ScAu5 in P-62m by DFT-r2SCAN => average volume of scandium atoms by Bader partitioning 10.2 Å³, average volume of gold atoms by Bader partitioning 19.4 Å³
GdCl3·6H2O in P2/c by r²SCAN+rVV10 => average volume of gadolinium atoms by Bader partitioning 14.4 Å³, average volume of oxygen atoms by Bader partitioning 17.1 Å³, average volume of hydrogen atoms by Bader partitioning 2.1 Å³, average volume of chlorine atoms by Bader partitioning 32.4 Å³
NbOF3 in Cmcm by r²SCAN+rVV10 => average volume of niobium atoms by Bader partitioning 8.8 Å³, average volume of oxygen atoms by Bader partitioning 14.1 Å³, average volume of fluorine atoms by Bader partitioning 13.7 Å³
Pt3PdCa2Si4 in P-4m2 by DFT-r2SCAN => average volume of calcium atoms by Bader partitioning 12.9 Å³, average volume of palladium atoms by Bader partitioning 19.4 Å³, average volume of platinum atoms by Bader partitioning 25.6 Å³, average volume of silicon atoms by Bader partitioning 13.0 Å³
NpCa4N4 in C2/m by DFT-r2SCAN => average volume of calcium atoms by Bader partitioning 14.4 Å³, average volume of neptunium atoms by Bader partitioning 15.9 Å³, average volume of nitrogen atoms by Bader partitioning 17.0 Å³
KBa2PaO5 in Immm by DFT-r2SCAN => average volume of potassium atoms by Bader partitioning 23.3 Å³, average volume of barium atoms by Bader partitioning 26.2 Å³, average volume of protactinium atoms by Bader partitioning 15.6 Å³, average volume of oxygen atoms by Bader partitioning 17.9 Å³
WTiSi in Pnma by DFT-r2SCAN => average volume of titanium atoms by Bader partitioning 10.4 Å³, average volume of tungsten atoms by Bader partitioning 18.1 Å³, average volume of silicon atoms by Bader partitioning 17.0 Å³
HfNiPt in P4/nmm by DFT-r2SCAN => average volume of hafnium atoms by Bader partitioning 12.9 Å³, average volume of nickel atoms by Bader partitioning 12.3 Å³, average volume of platinum atoms by Bader partitioning 22.9 Å³
PtAc2CaO6 in P2_1/c by DFT-r2SCAN => average volume of calcium atoms by Bader partitioning 10.5 Å³, average volume of platinum atoms by Bader partitioning 12.2 Å³, average volume of actinium atoms by Bader partitioning 21.3 Å³, average volume of oxygen atoms by Bader partitioning 13.1 Å³
Ni2As in Cmc2_1 by DFT-r2SCAN => average volume of nickel atoms by Bader partitioning 10.9 Å³, average volume of arsenic atoms by Bader partitioning 14.9 Å³
Mn3Ag2S6 in C2/m by DFT-r2SCAN => average volume of silver atoms by Bader partitioning 18.7 Å³, average volume of manganese atoms by Bader partitioning 9.9 Å³, average volume of sulfur atoms by Bader partitioning 23.2 Å³
PdCaP in Pmc2_1 by DFT-r2SCAN => average volume of calcium atoms by Bader partitioning 13.5 Å³, average volume of palladium atoms by Bader partitioning 22.7 Å³, average volume of phosphorus atoms by Bader partitioning 23.3 Å³